First-principles data

atomic C coadsorbed with 3.9 preadsorbed N atoms per nm² on Ir(111), 1.03 nm² of surface per periodic cell / rev-vdW-DF2 / net Bader charge on the adsorbate: -0.44 e / work function change on adsorption: 0.12 eV / highest harmonic wavenumber of the adsorbate: 608 cm-1
Ru(EtCp)2 adsorbed on Ru(0001) precovered with 7.5 CO per nm², 1.59 nm² of surface per periodic cell / rev-vdW-DF2 / net Bader charge on the adsorbate: 0.41 e / work function change on adsorption: -1.33 eV / highest harmonic wavenumber of the adsorbate: 3155 cm-1
Mo(N(CH3)2)4 adsorbed on Mo(321) precovered with 6.6 CO per nm², 1.67 nm² of surface per periodic cell / rev-vdW-DF2 (remark: the layer rearranges into a higher form than its reference, and a lower one may exist) / net Bader charge on the adsorbate: -0.09 e / work function change on adsorption: -1.24 eV / highest harmonic wavenumber of the adsorbate: 3110 cm-1